AuAg₄Sn (C2/m); BEEF-vdW; volume: 19.6 Å³/atom